First-principles data

Ca4MgSn3 (space group I4/mcm); r²SCAN; elastic shear modulus: 19.4 GPa; Young's modulus (Y): 50.1 GPa; Poisson's ratio (μ): 0.29; crystal density: 3.93 g/cm³; bulk modulus (K): 39.1 GPa; universal elastic anisotropy (A_U): 0.50